Simulation summary

| formula | symmetry | theory | result |
|---|---|---|---|
| ZnTm2BaO5 | Pnma, No. 62 | r²SCAN | Ba-site V_zz 11.2 ×10²¹ V/m²; EFG asymmetry parameter η at the Ba site 0.22; modulus of the barium nuclear quadrupole coupling e²Qq/h 64.2 MHz; highest Ba NQR frequency 32.3 MHz; Zn-site V_zz 4.99 ×10²¹ V/m²; EFG asymmetry parameter η at the Zn site 0.10 |
| AlCo2Mg3La2 | Cm, No. 8 | r²SCAN | ε″ (interband, 3 eV) 13; ε″ (interband, 5 eV) 5.5 |